Calculated properties

Neutral V_O in tetragonal LiBiMgO4 in No. 91 (oxygen chemical potential at its upper limit) was studied in r2SCAN+rVV10, where its formation enthalpy equals 1.74 eV.
Neutral V_O in monoclinic MnSn3O8 in No. 13 (oxygen chemical potential at its upper limit) was studied in r2SCAN+rVV10, where its formation enthalpy equals 3.62 eV.